Computed values

Calculations on W on Ga's site with added H near the interface of amorphous Al2O3 on β-Ga2O3(-201) (at a depth of 2.3 Å inside the β-Ga2O3, measured from interface 1) with HSE06 (remark: one site in one model; a metastable level; the passivant doesn't stay bonded at the defect; its depth differs with its charge; not checked against measurements) yield a Fermi-level position of the +1/0 charge-state crossover above the β-Ga2O3 VBM of 4.14 eV.

Calculations on Al on Ga's site with added H near the interface of amorphous SiO2 on β-Ga2O3(-201) (2.5 Å into the β-Ga2O3 from interface 1) with r²SCAN (remark: one site in one model; one charge is only metastable; its depth differs with its charge; the same calculation in HSE06 missed its lab check) yield a Fermi-level position of the +2/+1 charge-state crossover above the β-Ga2O3 VBM of -0.37 eV.